DFT results

Si(111), with one H on each top Si atom, etch step I(g) → I (on the site's own Ge), with the surface's Ge-I parted (the first reaction of I• near the Ge-Si back bond of (*Si)GeI3), 1.15 nm² cell by transition-state theory on HSE06-D3(BJ)//r2SCAN+rVV10 (remark: this method missed its lab check on barriers; a barrierless path may exist; another bond may react more easily; its electronic state is in doubt; semilocal DFT tends to lower or remove radicals' barriers) → log10 of the rate constant (s⁻¹) from the adsorbed state at 25 °C -3.9, log10 of the rate constant (s⁻¹) from the adsorbed state at 250 °C 3.2, log10 of the rate constant (s⁻¹) from the adsorbed state at 600 °C 6.9